At the PBEsol+DMFT level, Fe₂TaZr (#123) shows a largest screened d-shell local moment in the paramagnetic phase of 0.608 μB, a largest instantaneous d-shell magnetic moment of 1.792 μB and a ratio of the quasiparticle effective mass to the band mass of 1.904.

According to DFT-PBEsol, K2ScInCl6 (R-3) (remark: doubtful) has an electron effective mass of 1.29 m_e.

At the r2SCAN+rVV10 level, GeP (#164) (on the lattice of SiP) shows an average distance from each atom to its closest neighbor of 2.305 Å and a mean distance d_avg of the 4 nearest atoms from the Ge site of 2.339 Å.

According to N12-SX, TiMn₂CdO₆ (#146) (remark: doubtful) has a mh* (harmonic average over directions) of 1.525 m_e.